First-principles data

CH3C(C)CHC(C)CH3* + O* -> CH3C(C)CHC(C)CH2* + OH* on Ru (0001) was studied in optB88-vdW//rev-vdW-DF2 (remark: the same calculation in rev-vdW-DF2 missed its lab check; the barrier may be too low, as DFT didn't follow the whole path), where its activation energy relative to the separately adsorbed reactants equals 1.62 eV. CH3* + O* -> CH2* + OH* on Mo (111) was studied in RPBE//rev-vdW-DF2, where its activation energy relative to the separately adsorbed reactants equals 0.98 eV.